Calculated properties

The (310) surface of GeMoO4 (I41md) was studied in DFT-r2SCAN, where its γ_surf equals 1.05 J/m². The (131) surface plane of orthorhombic Ti2CuGe4 (Cmcm, #63) was studied in DFT-r2SCAN, where its γ_surf equals 1.39 J/m². The (110) surface of SrTi2O5 (Pnma) was studied in DFT-r2SCAN, where its γ_surf equals 0.95 J/m². The (110) surface of Cu2InAlTe4 (I-4) was studied in DFT-r2SCAN, where its γ_surf equals 0.38 J/m². Within r2SCAN+rVV10, the (11-2) surface plane of triclinic Ba3SrCa2W2O12 (P1, #1) is found to have a γ_surf of 1.32 J/m². Within DFT-PBEsol, the (02-21) surface of SrSb3O6 (R-3) (remark: perhaps lowered by a distortion) is found to have a γ_surf of 0.04 J/m². The (021) surface plane of orthorhombic Y2FeCo2 (Cmce, #64) was studied in DFT-r2SCAN, where its γ_surf equals 1.41 J/m². The (211) surface plane of tetragonal Ba2ZnN2 (I4/mmm, #139) was studied in r2SCAN+rVV10, where its γ_surf equals 0.63 J/m². Within DFT-r2SCAN, the (42-1) surface plane of monoclinic Mg2NiTa2O8 (C2/m, #12) is found to have a γ_surf of 1.07 J/m². Within r2SCAN+rVV10, the (100) surface plane of tetragonal RbPb2Sn2 (I4/mmm, #139) is found to have a γ_surf of 0.41 J/m². The (11-23) surface of HgCd4S5 (R3m) was studied in DFT-r2SCAN, where its γ_surf equals 0.49 J/m². Within DFT-r2SCAN, the (310) surface plane of zircon-type scandium orthoarsenate (I4_1/amd, #141) is found to have a γ_surf of 0.86 J/m². Within DFT-r2SCAN, the (100) surface plane of tetragonal ordered TbSe0.5S0.5 (I4_1/amd, #141) is found to have a γ_surf of 0.59 J/m². Within DFT-r2SCAN, the (02-21) surface plane of rhombohedral Ti4Co3 (R-3, #148) is found to have a γ_surf of 2.24 J/m². The (010) surface plane of orthorhombic C6O3N6 (P2_12_12_1, #19) was studied in r2SCAN+rVV10 (remark: perhaps lowered by a distortion), where its γ_surf equals 0.07 J/m². Within r2SCAN+rVV10, the (113) surface of BaAg6Ge2 (P4/mmm) is found to have a γ_surf of 1.02 J/m².